First-principles data

| Crystal | Symmetry | Theory | Fermi velocity [10⁵ m/s] |
|---|---|---|---|
| Ti3In | Pm-3n | r²SCAN | 1.53 |
| YPdGa2 | Cmcm | r²SCAN | 6.13 |
| Ti<sub>6</sub>Ni<sub>17</sub>Si<sub>7</sub> | Fm-3m, No. 225 | r²SCAN | 1.81 |
| PaOs<sub>2</sub> | C222<sub>1</sub>, No. 20 | r²SCAN | 1.27 |
| Pa<sub>3</sub>Tc<sub>2</sub>RhSn<sub>3</sub> | C2/m, No. 12 | r²SCAN | 1.89 |